First-principles data

HfTaSe4 [P2/m]
functional: PBE+D3(BJ)
avg. NN distance at the Ta site (6 neighbors): 2.608 angstrom

Ga$_{3}$NSb$_{2}$ [No. 119]
functional: GGA-PBEsol
bulk modulus: 70 GPa

Fe13Co3 [P4/mmm]
functional: AM05
magnetic moment: 2.24 μB/atom

GeSn$_{3}$S$_{3}$Se$_{5}$ [No. 156]
functional: HSE03
calculated energy gap: 0.49 eV

Na5LiSe6 [P-62m]
functional: PET-MAD-S 1.6 (machine-learned potential)
remark: without LO-TO splitting
highest-frequency Γ mode without LO–TO splitting: 259 cm⁻¹

ZrSnS$_{4}$ [No. 156]
functional: PBE+D3(BJ)
calculated E$_{g}$^dir: 1.525 eV

CsCl-type AuLi [No. 221]
functional: GGA-PBEsol
average volume per atom: 14.3 Å3/atom

NaInO [F-43m]
functional: GGA-PBE
formation energy from the elements: -0.62 eV/atom

cubic Ba2BiTaO6 [Fm-3m], -0.5% biaxial strain in the (110) plane
functional: GGA-PBEsol
average volume per atom: 15.8 Å3/atom

NiW [Pmm2]
functional: GGA-PBEsol
length of lattice vector a: 2.634 angstrom
b-axis lattice constant: 3.696 angstrom
c lattice constant: 8.076 angstrom
density: 15.37 g/cm3
mean nearest-neighbour (NN) spacing: 2.541 angstrom
smallest first-neighbour distance of nickel: 2.491 angstrom

WCu [No. 221]
functional: MACE-MPA-0 (machine-learned potential)
formation energy from the elements: 0.56 eV/atom

cubic perovskite BaRuO3 [Pm-3m], +0.75% shear strain between [110] and [001]
functional: MACE-MPA-0 (machine-learned potential)
strain energy per atom: 0.172 meV/atom
shearing stress (τ): 0.558 GPa